Computed values

1. a-InZnO (In:Zn = 5:1), O atom (neighbours In at 2.08 Å (which has 5 O), In at 2.12 Å (5 O), In at 2.21 Å (6 O), Zn at 2.25 Å (5 O); 3.72 Å from the defect) at an O vacancy holding two H (charge 0; as two H on metals; the missing O was bonded to 3 In; nearest metals In at 1.8 Å, In at 2.3 Å, In at 2.4 Å, In at 3.1 Å and In at 3.3 Å): DFT-r2SCAN (remark: not checked against measurements; a learned potential made the glass; with the core hole its sign may differ) initial-state oxygen 1s core-electron binding energy minus its mean value in the film without defects -0.23 eV, initial-state O 1s core-level shift (CLS) from the same atom's binding energy in the pristine structure -0.45 eV
2. Pca2₁ ZrO2 with La on 6.25% and Nb on 6.25% of the cation sites, (001) film, in-plane biaxial strain -2%, a single quasi-random Zr28La2Nb2O64 configuration, best (lowest) unconstrained path found for reversing P in 32 f.u.: DFT-PBEsol (remark: not checked against measurements) energy barrier for polarization reversal 14.9 meV per formula unit
3. a-InGaO (In:Ga = 1:5), Ga atom (bonded to 4 O; 3.53 Å from the defect) at an O vacancy holding one H (charge +1; as H on metal; the missing O was bonded to 3 Ga; nearest metals Ga at 1.5 Å, Ga at 1.9 Å, Ga at 3.4 Å, Ga at 3.6 Å and Ga at 3.6 Å): DFT-r2SCAN (remark: not checked against measurements; a learned potential made the glass; includes a lasting rearrangement of the glass; without the cell's charged background, about 0.2 eV higher per unit of positive charge; with the core hole its sign may differ) initial-state gallium 1s core-electron binding energy minus its mean value in the film without defects -0.10 eV, initial-state Ga 1s core-level shift (CLS) from the same atom's binding energy in the pristine structure -0.19 eV
4. zinc-blende GaAs (space group F-43m, cubic), antisite gallium on the arsenic sublattice complexed with a sulfur-on-arsenic substitution, charge 0, spin 1/2, about C1 symmetry, nucleus: Ga with 1 Ga at 2.38 Å, 2 As at 2.47 to 2.49 Å and 1 S at 2.52 Å, 2.38 Å from the atom with the most spin: DFT-HSE06 (remark: sensitive to the k-mesh; the isotropic part lacks core polarization) gallium-69 hyperfine parameter along the principal axis of weakest coupling -42.2 MHz, intermediate-magnitude principal value of the ⁶⁹Ga hyperfine tensor -57.9 MHz, largest-magnitude principal value of the ⁶⁹Ga hyperfine tensor -60.4 MHz
5. uncovered (110) face of molybdenum, band of the C-C stretch of CH3 bonded to C (one mode per cell) at the reacting site before the step Et* → CH2=CH2* + H* (earlier: Et is adsorbed alone), 1.1 nm² supercell: r2SCAN+rVV10 (remark: not checked against measurements) infrared intensity I⊥ (per cell, field perpendicular to the surface plane) 0.1 km/mol
6. aqueous conversion of [WO3(C3H4O3)]²⁻ (distorted trigonal bipyramidal, singlet, ligand bound by 1 alcohol O and 1 carboxyl O) to [WO2(C3H4O3)(OH)2]²⁻ (octahedral, singlet, ligand bound by 1 alcohol O and 1 carboxyl O), balanced by liquid water; ligand, in any protonation state: L-lactate: ωB97M-V/SMD//B3LYP-D4 with no outer waters (remark: not checked against measurements) ΔG⦵ at 25 °C 13.0 kJ/mol
7. one Se atom on a suspended h-BN monolayer with a N-centred tetravacancy (the N and its three nearest neighbours removed), at the landing position: r2SCAN+rVV10 (remark: bonds of the sheet break open) absolute height relative to the sheet midplane 0.20 Å, net atomic charge of Se from Bader analysis 1.23 e, m_Se within the PAW augmentation sphere 0.33 Bohr magnetons, d_min(guest Se–sheet N) 1.78 Å, maximum displacement magnitude u_max among sheet atoms 0.56 Å, magnetic moment from the integrated net spin density 0.00 Bohr magnetons
8. Bi interstitial in a-Ta4N, initially placed in the largest voids and relaxed, averaged over sites: RPBE on r2SCAN geometries (remark: the same calculation in r2SCAN missed its lab check; a learned potential made the glass; single hops understate the barrier to diffusion) minimum migration energy for one hop 2.28 eV, E_sol(TS) of the lowest-barrier hop, ref. bulk Bi 3.57 eV
9. reaction 45/13 ZrAl3(s) + Al(CH3CH(CH2)CH3)3(g) → 37/13 Al4C3(s) + 45/13 ZrC(s) + 27/2 H2(g): r2SCAN+rVV10//rev-vdW-DF2 (remark: this method missed its lab check, putting depositions too far uphill) E_elec(products) − E_elec(reactants) 0.85 eV, reaction free energy ΔG(T = 200 °C, pi = 1 bar for each gas) -8.68 eV, reaction free energy ΔG(T = 300 °C, pi = 1 bar for each gas) -10.02 eV, reaction free energy ΔG(T = 400 °C, pi = 1 bar for each gas) -11.41 eV
10. HfZrO4 (space group P-1), interstitial Au, an ordered alloy: G₀W₀@r2SCAN + r2SCAN relaxation energies (remark: a lower state may be missing; spin-orbit coupling matters here, and is left out; less sure for a partly filled d or f shell; the carriers may be the host's own; an unsure finite-size correction; the host's gap may be too narrow; not converged with the cell's size; not checked against measurements) E(+1/+3) - E_VBM 1.99 eV
11. cubic InP (space group F-43m, cubic), chromium-on-indium substitution, M_tot = 3 μ_B at q = 0, M_tot = 4 μ_B at q = -1: DFT-r2SCAN (remark: such barriers missed their lab check, and real ones can be far lower) Marcus barrier height for electron trapping at the defect with charge 0 0.00 eV, nonradiative hole capture barrier in the Marcus approximation, charge state -1 before capture 0.75 eV
12. beta-Ga2O3 (space group C2/m, monoclinic), sulfur-on-oxygen substitution complexed with a zinc-on-gallium substitution, charge 0, spin 1/2, on the Ga site with 4 O at a mean 1.84 Å and the O site with 3 Ga at a mean 1.91 Å, about Cs symmetry, nucleus: S with 1 Zn at 2.31 Å and 2 Ga at 2.31 to 2.32 Å, part of the defect and with the most spin: PBEsol on HSE06 geometries (remark: this charge is never the stable one; the isotropic part lacks core polarization) ³³S Fermi contact hyperfine coupling 19.5 MHz, b(³³S) [A∥ = a + 2b] 60.4 MHz
13. wurtzite GaN (space group P63mc, hexagonal), lithium-on-gallium substitution complexed with a sulfur-on-nitrogen substitution, energetically preferred configuration in each charge state: DFT-r2SCAN (remark: its two charges lie on unlike sites or axes; not checked against measurements) E(−1/0) - E_VBM 0.41 eV, shift per unit pressure of the (0/-1) defect level measured from the valence band edge, ET − EV -3 meV/GPa, pressure dependence of the (0/-1) level depth below EC, d(EC − ET)/dP 38 meV/GPa
14. clean Pt(111) single-crystal surface, ordered monolayer of the phosphonic acid C8H19O3P (R-PO(OH)2 → RPO3H* + ½ H2, R = octyl), 5 molecules per square nanometre, with 1 in the computational cell: BEEF-vdW on rev-vdW-DF2 geometries (remark: this kind of calculation missed its lab check; such changes were mostly too negative; includes a rearrangement of the surface) ΔΦ -2.12 eV
15. beta-Si3N4 (space group P63/m), Ge on Si's site next to Hf on Si's site, net spin 0 μB at charge 0 and 1 μB at charge -1: HISS (remark: one charge is never the lowest (negative U); the pair isn't bound at some charges) mass-weighted displacement ΔQ between charge states 0 and -1 2.38 amu^½ Å, peak atomic displacement for the 0/-1 charge-state pair 0.14 Å
16. NiSi2 (space group Fm-3m), La on Ni's site: PBEsol on r2SCAN geometries (remark: not checked against measurements) solution energy of La relative to bulk La and bulk Ni 5.49 eV
17. amorphous HfO2 on amorphous In3GaZn2O8, O atom (bonded to 3 Hf at 2.04 to 2.15 Å; 4.3 Å into the amorphous HfO2 from the interface) in a stack: r2SCAN ΔSCF on HSE06 geometries (remark: atoms' shifts narrowly missed their lab check; one small model of the interface) O 1s CLS vs. mean BE inside a-HfO2 0.10 eV
18. a single Co adatom on Ta(110) with Ir in a quarter of its top layer: transition-state theory on r2SCAN+rVV10 (remark: not checked against measurements; the added element's arrangement is assumed; the prefactor is assumed, and may be tenfold off) rate constant kex(25 °C) per path for exchange with a surface atom 6.2e-05 s⁻¹, rate constant kex(100 °C) per path for exchange with a surface atom 0.15 s⁻¹, rate constant kex(250 °C) per path for exchange with a surface atom 1100 s⁻¹, rate constant kex(400 °C) per path for exchange with a surface atom 160000 s⁻¹
19. yttrium-doped wurtzite Al0.67Sc0.33N (16.7% of cation sites), (0001) film, in-plane biaxial strain +1%, a single quasi-random Al24Sc16Y8N48 configuration, best (lowest) unconstrained path found for reversing P in 48 f.u.: r2SCAN+rVV10 (remark: not checked against measurements) energy barrier for polarization reversal 38.5 meV per formula unit
20. amorphous indium gallium zinc oxide with an atomic ratio of In:Ga:Zn = 2:3:1, In atom (bonded to 5 O; to 6 O without the defect; 2.81 Å from the defect) at an O vacancy holding one H (charge -1; as H on metal; the missing O was bonded to 1 In, 2 Ga and 1 Zn; nearest metals Ga at 1.6 Å, Ga at 1.8 Å, Zn at 2.5 Å, In at 2.8 Å and Ga at 3.3 Å): DFT-r2SCAN (remark: such values missed their lab check, which had only other elements; a learned potential made the glass; metals trap two of the electrons, and in HSE06 such forms are almost never as stable as charge +1) C_Q(¹¹⁵In) 231 MHz, asymmetry ηQ of the quadrupole coupling tensor 0.41
21. Si0.5Ge0.5(100) with OH and H coadsorbed at the Si and Ge sites, respectively, of every dimer, on alternate sides of the row, surface Si atom (bonded to O, Si and Ge, and to F of the adsorbate; 1.5 Å below the adsorbate-free surface's top heavy atom) beside reacted XeF2 (split into Xe (with no bond to the surface), F (on Ge) and F (on Si)), at a coverage of 0.82/nm²: r2SCAN on r2SCAN+rVV10 geometries (remark: one random arrangement of the alloy; other products may be lower) Si Bader charge (ground state) 1.66 e, QTAIM charge of Si in the presence of the core hole, including the hole's charge 1.12 e
22. substitutionally V-doped HfS2 (P-3m1, 4.17% of Hf sites, 6.2×10²⁰ cm⁻³), bulk layered compound, periodic impurities in the neutral charge state, lattice vectors from r2SCAN+rVV10 before doping, SOC off: r2SCAN on r2SCAN+rVV10 geometries (remark: not checked against measurements) centroid of the lowest minority-spin V d-derived conduction-band level above the VBM 1.83 eV, lowest minority-spin conduction-band V d level, bottom relative to E_VBM 1.58 eV, top of the lowest V d level for minority spin inside the conduction band, VBM-referenced 1.98 eV, filling of the lowest minority-spin V d level in the conduction band 0.0 %, percentage of the lowest minority-spin V d level in the conduction band residing on V 41 %
23. Re (space group P63/mmc, hexagonal), iridium diffusing by the vacancy mechanism, Re-site substitutional–vacancy pair, vacancy also on the Re site: RPBE on r2SCAN geometries (remark: the same calculation in r2SCAN missed its lab check on differences between solutes) activation energy of diffusion with equilibrium vacancies 5.35 eV, extrinsic diffusion activation energy (fixed vacancy concentration) 2.22 eV
24. S diffusion along the coincidence interface of Ir(111) with N-terminated wurtzite AlN(000-1), 4:3 coincidence cell, rotation angle 30°, AlN strained by 1% and 1%: RPBE (remark: the same calculation in r2SCAN missed its lab check; an idealized interface) S interstitial/interstitialcy migration energy, [-101] direction 1.35 eV, S interstitial/interstitialcy migration energy, [1-21] direction 1.35 eV
25. Rh (space group Fm-3m, cubic), interstitial-interstitial H–O complex, supercell of 108 sites, d(H–O) = 4.12 Å, no host neighbors in common, CN(H–Rh) = 6, CN(O–Rh) = 4: PBEsol on rescaled r2SCAN geometries (remark: not checked against measurements) pair binding energy (positive when binding is favorable) 0.008 eV
26. zinc-blende GaSb (space group F-43m, cubic), diffusion of interstitial boron, path: the lowest for long-range travel, charge +1: DFT-PBEsol (remark: a rival form or path lies close; not checked against measurements) lowest eigenvalue of the saddle-point elastic dipole tensor relative to the orientation-averaged ground state (positive for lattice expansion) -1.0 eV, second-largest eigenvalue of the migration dipole tensor P_sad − ⟨Pgs⟩, ground state averaged over its orientations, positive sign for dilation 3.3 eV, max. principal value of the migration dipole tensor, transition state minus orientational average of the ground state (> 0 for expansion) 9.3 eV
27. AlF3/α-AlF3(01-12) with one AlF3 unit added, ligand transfer F* + Al(NMe2)3 → NMe2* + AlF(NMe2)2, which hands NMe2 to the added Al atom (originally bonded to 5 F), surface unit cell of 1.92 nm²: r2SCAN+rVV10 (remark: not checked against measurements) binding energy of the reactant on the surface before reaction (negative if bound) -3.02 eV, net reaction energy including product desorption, relative to the separated reactants, for the lowest-energy surface form found -0.80 eV
28. aminated monoclinic HfO2(001) with 3.8 bridging NH2 and 3.8 bridging OH per nm², band of the O-H stretch of hydrogen-bonded OH bonded to two Hf (one mode per cell) at the reacting site after the step N-H* + SiMe3(NMe2) → N-SiMe3* + HNMe2, 1.1 nm² supercell: r2SCAN+rVV10 (remark: not checked against measurements; the product may have lower forms) infrared intensity I⊥ (per cell, field perpendicular to the surface plane) 4.4 km/mol
29. amorphous indium gallium zinc oxide with an atomic ratio of In:Ga:Zn = 4:1:1, O atom (bonded to 4 In; 3.58 Å from the defect) at an O vacancy with one H 3.6 Å away (charge -1; as H on metal; the missing O was bonded to 2 In, 1 Ga and 1 Zn; the metals nearest to the vacant site are Zn at 1.8 Å, In at 1.8 Å, Zn at 2.5 Å, In at 2.7 Å and In at 3.5 Å): DFT-r2SCAN (remark: not checked against measurements; a learned potential made the glass; it may ionize in a larger cell; metals trap two of the electrons, and in HSE06 such forms are almost never as stable as charge +1; without the cell's charged background, about 0.2 eV higher per unit of positive charge; with the core hole its sign may differ) initial-state oxygen 1s core-electron binding energy minus its mean value in the film without defects -0.20 eV, initial-state O 1s core-level shift (CLS) from the same atom's binding energy in the pristine structure 0.11 eV
30. Si(100)-(2×1), with one H on each dimer atom, etch step (*Si)2(*SiH)SiH + H2O2(g) → (*Si)(*SiH)SiH(OH) + *Si(OH) (H2O2 breaking the Si-Si back bond; doped with As; As in place of a subsurface Si, two bonds from the site), 1.18 nm² cell: r2SCAN+rVV10 (remark: for very heavy doping, and the dopant's effect is uncertain by about 0.1 eV; other bonds change too) Δμ per cell along the outward normal (final minus initial surface, any gaseous product removed) 0.22 e Å
31. a-InZnO (In:Zn = 2:1), O atom (bonded to 4 In; 3.82 Å from the defect) at interstitial H (charge +1; as a hydroxyl; nearest metals In at 2.6 Å, In at 2.6 Å, In at 2.9 Å, In at 3.4 Å and In at 3.5 Å): HSE06 on r2SCAN geometries (remark: such values missed their lab check; a learned potential made the glass) C_Q(¹⁷O) -2.04 MHz
32. cyclo[C(CH3)(SiCl2)CHCHCHCH]* splitting into (MeCp)* and SiCl2* on ScSi(010) (Sc/Si termination, axes c < a < b): r2SCAN+rVV10//rev-vdW-DF2 (remark: not checked against measurements) energy of reaction with all species adsorbed separately -1.61 eV